| Formula | Symmetry | Case | Functional | Remark | Result | measured |
|---|---|---|---|---|---|---|
| ZnAl2Se4 (zinc aluminum selenide) | I-42m | - | HSE06 | - | calculated band gap 3.1 eV | ZnAl2Se4 (phase not stated): band gap 3.68 eV (single crystal, 10 K, direct, A exciton series limit, E\|\|c, excitonic reflection spectra) |
| NiCu2Al2 | - | (0001) film, roughly 10 angstroms thick, using the ordered phase's crystallographic axes, outermost aluminum atoms replaced by magnesium | HSE06 | - | density of states within about 0.2 eV of the Fermi level 0.282 states/eV per atom; spin polarisation near the Fermi level 1.27 % | - |
| ordered CdSe0.5Te0.5 (100) surface | P4/nmm | t_film = 8.3 Å | PET-MAD-S 1.6 (machine-learned potential) | - | surface energy 0.1 J/m2 | - |
| LaPtPdIn | P63mc | (10-10) surface, 4.0 Å film | HSE06 | - | calculated band gap 0.0 eV | - |
| Ta5Mo | Cmmm | - | HISS | - | calculated band gap 0.0 eV | - |
| IrO2 | P42/mnm | (100) surface, 6.7 Å film | LDA | doubtful: it includes the strain energy of another functional's geometry | surface energy 2.7 J/m2 | - |
| IrRh2Co3Ni2 | C2/m | - | PBEsol+DMFT | - | calculated band gap 0.0 eV | - |
| CsTl4I5 | Immm | (010) surface, 10.6 Å film | LDA | doubtful: it includes the strain energy of another functional's geometry | surface energy 0.2 J/m2 | - |
| Li2MgIn (110) surface | Fm-3m | t_film = 9.4 Å | HSE12s+SOC | - | density of states within about 0.2 eV of the Fermi level 0.405 states/eV per atom | - |
| Hf3RuZn2 | - | (110) film, approximately 9 Å thick, with Os on the outermost Ru sites | HLE17 | - | work function 4.6 eV | - |
| V6PtNi | Pm-3 | neutral Pt vacancy, 32-atom cell, from the pure elements | PBEsol | - | defect formation energy 4.8 eV | - |
| Na2ZnSn2S6 | Fdd2 | Li atom occupying a Na lattice site, 1 out of 8 | HSE06 | - | substitution energy 0.1 eV | - |
| Sr2Pt3Sn | R-3m | - | r2SCAN | - | lattice constant a 5.796 Å; lattice constant c 13.24 Å | - |
| Hf10Ga6C (10-11) surface | P-31m | t_film = 8.7 Å | HISS | - | density of states within about 0.2 eV of the Fermi level 0.587 states/eV per atom | - |
| Zr3NbS8 | R-3m | sheet, 2 layers | r2SCAN | - | calculated band gap 0.0 eV | - |
| CaSn2Te3 | - | (001) film, thickness ≈ 13 Å, indexed as {110} in the underlying cubic cell, Se substituted for the outermost Te | PBEsol | - | calculated smallest direct gap 0.774 eV | - |
| ordered In0.5Ga0.5As0.5Sb0.5 | P-4m2 | Sn atom occupying an As lattice site (next to 4 Ga), 1 out of 8 | LDA | - | calculated gap between filled and empty levels 0.000 eV | - |
| CuAg3Mo2Te8 | F222 | - | r2SCANh | doubtful: it includes the strain energy of another functional's geometry | energy of mixing from Cu2MoTe4 and Ag2MoTe4 in the P-42m structure -0.264 meV/atom | - |
| BaLaNi2As2 | P-3m1 | - | MS1 | - | calculated band gap 0.0 eV | - |
| Sn3GeO5 | P21 | neutral Sn vacancy (site 2 of 3), 36-atom cell | HSE06 | - | mean outward shift of the defect site's first shell of neighbours 0.300 Å; largest shift of a host atom 0.706 Å | - |
| Cr3Si4 | I4/mmm | - | r2SCAN+rVV10 | - | volume 12 Å³/atom | - |
| La6RhZn2 | P-62m | neutral Rh interstitial, supercell of 27 atoms | PBEsol | - | density of states within about 0.4 eV of the Fermi level 1.126 states/eV per atom | - |
| ordered InP0.25As0.25Sb0.5 (11-20) surface | P3m1 | t_film = 6.6 Å | HISS+SOC | doubtful: it includes the strain energy of another functional's geometry | surface energy 0.5 J/m2 | - |
| Ir3Co | R-3m | - | PBEsol | - | calculated band gap 0.0 eV | - |
| HfWTi2O8 (010) surface | Cmmm | t_film = 10.0 Å | PBEsol+DMFT | - | largest lasting moment of a d shell in the paramagnet 0.499 μB; largest instantaneous moment of a d shell 1.357 μB; mass enhancement of the quasiparticles 1.584 | - |
| YScB4 | P6/mmm | Ca substituting for Y, 1 in 9 | vdW-DF3-opt2 | - | density of states within about 0.4 eV of the Fermi level 0.312 states/eV per atom | - |
| ordered Sr3Al0.5Ga0.5O | Fm-3m | - | r2SCAN | - | bulk modulus 43 GPa | - |
| Pb4SSe2Te | R3m | (11-20) surface, 10.8 Å film | HSE03 | - | calculated band gap 1.1 eV | - |
| ScInO | R-3m | (10-11) surface, 11.8 Å film | HSE06 | - | calculated band gap 0.0 eV | - |
| Ir4InSe8 (001) surface | F-43m | t_film = 15.9 Å | HSE06 | - | work function 5.5 eV | - |
| ordered In0.8Ga0.2P0.4As0.6 (100) surface | C2 | t_film = 14.0 Å | r2SCAN | - | electron affinity 3.6 eV | - |
| MgCoGe | P4/nmm | - | PBEsol | - | energy of formation -0.3 eV/atom | - |